When cubic Fe₆PtPd in Fm3̄m is calculated with EAM (force field), the Hill-averaged shear modulus G_H is 43.16 GPa, the Young's modulus (Voigt–Reuss–Hill average) is 117.7 GPa, the C11 is 165.1 GPa, the C12 is 133.8 GPa, the C44 is 82.55 GPa and the polycrystalline Poisson's ratio ν (Hill average) is 0.364. We ran DFT-PBEsol on NiAs-type MgSe and found that its Hill-averaged shear modulus G_H is 35.42 GPa, its Young's modulus (Voigt–Reuss–Hill average) is 89.92 GPa, its C11 is 114.1 GPa, its C12 is 47.05 GPa and its C13 is 30.30 GPa. When Ga2Al2PSb3 in P1 (P1 order with 42% unlike pairs) is calculated with PET-OMAD-S+D3(BJ) (machine-learned potential), the Hill-averaged shear modulus G_H is 29.43 GPa, the Young's modulus (Voigt–Reuss–Hill average) is 75.92 GPa, the highest phonon frequency at q = 0 for the cell used in the calculation is 409.9 1/cm, the E − E(C2 ordering) is 9.251 meV atom⁻¹, the polycrystalline Poisson's ratio ν (Hill average) is 0.290 and the empirical Vickers hardness estimate is 4.443 GPa. When rhombohedral Zn₂SnHfO₆ in R3 is calculated with SevenNet-l3i5 (machine-learned potential), the Hill-averaged shear modulus G_H is 69.78 GPa, the Young's modulus (Voigt–Reuss–Hill average) is 183.3 GPa, the C11 is 282.6 GPa, the C12 is 133.5 GPa, the C13 is 108.7 GPa and the C33 is 222.0 GPa. We ran rVV10 on trigonal SbI₃ in P3̄1m and found that its Hill-averaged shear modulus G_H is 7.28 GPa, its Young's modulus (Voigt–Reuss–Hill average) is 18.78 GPa, its C11 is 30.33 GPa, its C12 is 10.21 GPa and its C13 is 8.11 GPa. When trigonal BiSb₅Te₉ in P3m1 (cell parameters taken from InSb₅Te₉) is calculated with rVV10, the Hill-averaged shear modulus G_H is 22.51 GPa, the Young's modulus (Voigt–Reuss–Hill average) is 56.87 GPa, the C11 is 75.26 GPa, the C12 is 21.66 GPa, the C13 is 29.24 GPa and the C33 is 52.24 GPa. When wurtzite CdO (initially wurtzite) is calculated with DFT-PBEsol, the Hill-averaged shear modulus G_H is 16.02 GPa, the Young's modulus (Voigt–Reuss–Hill average) is 45.67 GPa, the C11 is 136.4 GPa, the C12 is 104.8 GPa, the C13 is 90.95 GPa and the C33 is 103.2 GPa. When trigonal Ga₅Al₃Se₅S₃ in P3m1 is calculated with SevenNet-l3i5+D3(BJ) (machine-learned potential), the Hill-averaged shear modulus G_H is 13.56 GPa, the Young's modulus (Voigt–Reuss–Hill average) is 35.50 GPa, the C11 is 89.07 GPa, the C12 is 35.99 GPa, the C13 is 8.82 GPa and the C33 is 35.17 GPa. When orthorhombic AlAg₃Cu₄ in Pmm2 is calculated with PET-OMat-S (machine-learned potential), the Hill-averaged shear modulus G_H is 25.66 GPa, the Young's modulus (Voigt–Reuss–Hill average) is 71.58 GPa, the polycrystalline Poisson's ratio ν (Hill average) is 0.395, the longitudinal wave velocity of the polycrystalline aggregate is 4.117 km/s, the polycrystalline transverse sound velocity is 1.718 km/s and the θ_D from elastic constants is 237.6 K. When rhombohedral Ta₃Ti₃Ir₂ in R32 is calculated with MACE-MPA-0 (machine-learned potential), the Hill-averaged shear modulus G_H is 52.09 GPa, the Young's modulus (Voigt–Reuss–Hill average) is 144.2 GPa, the C11 is 273.9 GPa, the C12 is 172.3 GPa, the C13 is 173.4 GPa and the C33 is 288.3 GPa. When Cd4SiGe3N8 in P-4 is calculated with PET-OMAD-S (machine-learned potential), the Hill-averaged shear modulus G_H is 71.22 GPa, the Young's modulus (Voigt–Reuss–Hill average) is 186.0 GPa, the C11 is 240.8 GPa, the C12 is 123.8 GPa, the C13 is 133.6 GPa and the C33 is 185.2 GPa. When Nb2CrAg in P4/mmm is calculated with MACE-MPA-0 (machine-learned potential) (remark: doubtful: the cell is unstable against strain in DFT), the Hill-averaged shear modulus G_H is 27.44 GPa, the Young's modulus (Voigt–Reuss–Hill average) is 76.76 GPa, the C11 is 199.6 GPa, the C12 is 78.04 GPa, the C13 is 102.5 GPa and the C33 is 169.0 GPa.